r2SCAN+rVV10 gives a free-standing (101) film of 8 cation layers cut from polar orthorhombic (Pca21) HfO2 (polar axis c, 1×2 cell, with 3 × (F⁻ added on the positive face and O replaced by F on the negative face) per 73 Å² cell) (remark: not checked against measurements; includes the effect of the field from its faces' net charge; the bare film is only metastable) a reaction energy per pair of surface charges added to the bare film, consuming HF and releasing H2O (negative = favorable) of -3.718 eV.

r2SCAN+rVV10 gives a vacuum-separated Hf0.5Zr0.5O2 (100) slab containing 6 cation planes and constructed from the antipolar orthorhombic structure (space group Pbca) (indexed on a 10.0 × 5.2 × 5.1 Å cell, Hf and Zr in alternate planes, with 3 H2O taken up on each face per 27 Å² cell) (remark: this method missed its lab check; the bare film is only metastable) an E_ads per H2O on the clean slab (negative if exothermic) of -1.513 eV.